{"compound": "vacant O site with 2 additional H near the a-SiO2/a-InGaZnO4 interface (model #2)", "system": "3.2 Å into the amorphous InGaZnO4 from interface 1", "method": "DFT (r2SCAN)", "remark": "one site in one model; a nearby site is lower; a lower state of another sort isn't counted; a lower structure may be missing; the passivant doesn't stay bonded at the defect; the defect moves or rebonds away from this site; an unsure charge correction; its depth differs with its charge; not checked against measurements", "binding energy (positive if bound) relative to 2 separate atoms of interstitial H 5.0 Å into the amorphous InGaZnO4 (Fermi level at the VBM of amorphous InGaZnO4) [eV]": 1.32}